Formula & System & Theory & Remark & Result \\
\hline
a-HfO$_{2}$ with an OH site density of 6.7 sites/nm² & reaction Hf(NO3)4 → Hf(NO3)3* + NO3* at a full inhibitor layer of aniline (bound by aniline + OH* → C6H6N* + H2O; 4.2 per nm²), 1.19 nm² surface unit cell, gas-phase pressure of 10 Pa & transition-state theory on HSE06-D3(BJ)//r2SCAN+rVV10 & not checked against measurements; a higher saddle may lie on the way; from a constrained structure, not a true saddle; one patch of a glass that a learned potential made; other bonds change too; the product can fall back, so it assumes a further step that takes 1 s; with estimated vibrations & log10 of the site-normalized net reaction rate in s⁻¹ at 150 °C, with competing channels neglected -37.3; log10 of the site-normalized net reaction rate in s⁻¹ at 250 °C, with competing channels neglected -33.3; log10 of the site-normalized net reaction rate in s⁻¹ at 350 °C, with competing channels neglected -30.5 \\
bare TiN(100) & reaction [C2H5S2]* + Ru(tmm)(CO)3 → [C2H5S2]Ru(tmm)(CO)2* + CO (Ru(tmm)(CO)3 = tricarbonyl(trimethylenemethane)ruthenium) at a full inhibitor layer of 1,2-ethanedithiol (bound by ethanedithiol → C2H5S2* + ½ H2; 3.4 per nm²), 1.78 nm² cell & r2SCAN+rVV10 & not checked against measurements; an unconfirmed saddle; its electronic state is in doubt; the reference layer relaxed to a lower form & transition-state energy referenced to the reactants at infinite separation 1.17 eV; activation energy from the adsorbed state 1.69 eV \\
methylated amorphous SiO$_{2}$ with 2.8 Si-CH$_{3}$/nm² and 1.4 OH/nm² (model of SiOCH) & reaction O-H* + Ru(tmm)(CO)3 → O-Ru(CO)3(tmm·H)* (Ru(tmm)(CO)3 = tricarbonyl(trimethylenemethane)ruthenium) at a full inhibitor layer of (3-aminopropyl)triethoxysilane (bound by APTES + H* → SiC7H18NO2* + C2H6O; 0.7 per nm²), supercell area of 1.45 nm² & HSE06-D3(BJ)//r2SCAN+rVV10 & not checked against measurements; one patch of a glass that a learned potential made; the slab may have a lower form & transition-state energy referenced to the reactants at infinite separation 0.98 eV; activation energy from the adsorbed state 1.71 eV; transition-state energy difference between the inhibited and uninhibited surfaces (inhibited − uninhibited, each at its best site) 0.55 eV; reaction energy from the separated reactants to the adsorbed products -0.05 eV \\
W(110), with half a layer of O in threefold hollows (2×1) & reaction Hf(NMe2)4 → C8H23HfN4* + H* (by C-H scission, on the surface's metal atoms; Hf(NMe2)4 = tetrakis(dimethylamido)hafnium) at a full inhibitor layer of aniline (bound by aniline → C6H6N* + ½ H2; 3.5 per nm²), less one molecule per cell,, 1.70 nm² cell & r2SCAN+rVV10 & - & atoms-in-molecules (AIM) charge of the reacting W atom at the transition state 0.72 e; atoms-in-molecules (AIM) charge of the reacting C atom at the transition state 0.60 e; atoms-in-molecules (AIM) charge of the reacting H atom at the transition state -0.29 e \\